First-principles data

When the (0001) facet of PbNiF6 (R-3) is calculated with r²SCAN+U, the surface energy σ is 0.51 J m⁻².
When the (233) facet of Mg7SiN6 (Ibam) is calculated with r2SCAN (remark: perhaps lowered by a distortion), the surface energy σ is 1.64 J m⁻².
We ran r2SCAN on GaS (R3m) and found that its theoretical density is 3.75 g cm⁻³, its energy relative to competing phases is -94 meV/atom and its E_coh per atom is 3.67 eV per atom. Measurements on GaS (P63/mmc) find a density of 3.86 g/cm³ (298 K).
When RbSeO2F (P2_1/m) is calculated with r²SCAN+rVV10, the formation energy from the elements is -1.69 eV per atom.